DFT results

r²SCAN+rVV10 gives Ti(NMe2)4 adsorbed on fluorinated anatase TiO2(101), with 5.2 terminal F and 5.2 bridging F per nm² (coverage 0.86 per nm², intact) (remark: the gap nearly closes, so it's sensitive to the cell and method) a shortest bond from adsorbate Ti to surface F of 2.11 Å, a largest change in Ti-N bond length on adsorption of 0.116 Å and a largest change in C-N bond length on adsorption of -0.010 Å.